InGaMgO4 (space group R3m), +1.6% biaxial strain in the (0001) plane, other dimensions held
functional: r2SCAN meta-GGA
strain-induced change in total energy: 6.774 meV atom⁻¹
average in-plane stress (tensile positive): 5.945 GPa

TmCsS₂ (space group R3̄m, rhombohedral), -1% biaxial strain in the (0001) plane
functional: SevenNet-l3i5 (machine-learned potential)
strain-induced change in total energy: 1.550 meV atom⁻¹
average in-plane stress (tensile positive): -0.879 GPa

SnGeSi6 (space group I-4), +2.4% biaxial strain in the (100) plane, other dimensions held
functional: MACE-MPA-0 (machine-learned potential)
strain-induced change in total energy: 13.79 meV atom⁻¹
average in-plane stress (tensile positive): 3.857 GPa

Ru₂FeNb₃Ti₆ (space group Cmmm, orthorhombic), -3% uniaxial strain along [100]
functional: MACE-MPA-0 (machine-learned potential)
strain-induced change in total energy: 4.087 meV atom⁻¹
axial stress under uniaxial loading (tensile positive): -2.679 GPa